First-principles data

formula  symmetry  method  result
ScSe4Te  C2/m  r²SCAN+rVV10  elastic constant (C44) 30.9 GPa; elastic constant (C55) 11.0 GPa; elastic constant (C66) 4.3 GPa; elastic constant (C15) -1.8 GPa; elastic constant (C25) -1.6 GPa; elastic constant (C35) -10.3 GPa
RbInSnAs2  C2/m  r²SCAN+rVV10  electron density of states mass 0.88 m_e; effective density of conduction states at 300 K 2.1e+19 per cm³; distance to the next conduction band 0.73 eV; hole mass 0.22 m_e; hole density of states mass 0.96 m_e; effective density of valence states at 300 K 2.3e+19 per cm³
AlCsSe3Yb  Cmcm  r²SCAN+rVV10  mean Bader basin volume (Cs) 38.3 Å³; mean Bader basin volume (Yb) 16.3 Å³; mean Bader basin volume (Al) 6.6 Å³; mean Bader basin volume (Se) 40.2 Å³
LiPu2Rb3S6  C2/m  r²SCAN+rVV10 shifted to the HSE06 gap  refractive index at 589 nm (nearly perpendicular to the ab plane) 2.27; refractive index at 589 nm (along b) 2.77; refractive index at 589 nm (at 3° from a) 3.03
Ti4C2SbTe  P-6m2  r²SCAN  theoretical band gap with spin-orbit coupling 0.00 eV
BrF2Tl3  P2_1/m  HSE  theoretical band gap 3.64 eV
SrCa2WO6  R-3  r²SCAN  electron density of states mass 3.0 m_e; effective density of conduction states at 300 K 1.3e+20 per cm³; distance to the next conduction band 0.21 eV; hole mass 3.7 m_e; hole density of states mass 8.7 m_e; effective density of valence states at 300 K 6.5e+20 per cm³
La4Mg3Ni2  P2/m  r²SCAN  wavelength (dip in reflectance) 400 nm; reflectance (dip in reflectance) 47 %
Cs2HgP2Rb2  R-3m  r²SCAN+rVV10  mean electron mass 0.32 m_e
Y2AgAl  Fm-3m  r²SCAN  reflectance (450 nm) 46 %; reflectance (550 nm) 46 %; reflectance (633 nm) 51 %; reflectance (650 nm) 52 %
IrS4Ti  P2/m  r²SCAN+rVV10  elastic constant (C46) 6.3 GPa
BaSr2MnSe4  Cmcm  r²SCAN+rVV10  largest spin moment within a sphere 4.18 μB
Mg2Pd6BP  P-1  r²SCAN  states at the Fermi level 0.35 per eV per atom
CuTiZr  P4/mmm  r²SCAN  mean Bader basin volume (Zr) 19.2 Å³; mean Bader basin volume (Ti) 13.5 Å³; mean Bader basin volume (Cu) 19.0 Å³
Al3PdPt  P3m1  r²SCAN  nearest neighbours (Pd–Al) 2.51 Å; nearest neighbours (Pt–Al) 2.51 Å
Sr5CaO6  C2/m  r²SCAN shifted to the HSE06 gap  refractive index at long wavelengths 1.82; electronic permittivity 3.33; refractive index at 589 nm 1.86; birefringence at long wavelengths 0.001; birefringence at 589 nm 0.001; Abbe number 37